Simulation summary

compound; case; functional; remark; binding energy (positive if bound) relative to a free CH3 radical (charge 0 before and after) [eV]; binding energy (positive if bound) relative to a free CH3 radical (Fermi level at the VBM of 4H-SiC) [eV]; binding energy (positive if bound) relative to a free CH3 radical (Fermi level at mid-gap of 4H-SiC) [eV]; binding energy (positive if bound) relative to a free CH3 radical (Fermi level at the CBM of 4H-SiC) [eV]
O dangling bond (backed by one Si) with added CH3 near the interface of SiO2 on the polar faces of 4H-SiC; 3.3 Å into the a-SiO2 from interface 1, (0001) Si face of 4H-SiC in contact with SiO2; HSE06; "one site in one model; the site was built around H, so may be tight; a lower structure may be missing; not checked against measurements"; 3.19; 4.56; 2.72; 1.15